1. PbSi₅C₆ (P3m1, No. 156), -1.6% isotropic strain within the (101̄0) plane: DFT (PBEsol) strain energy 9.307 meV per atom, mean in-plane stress σ∥ (positive = tensile) -8.020 GPa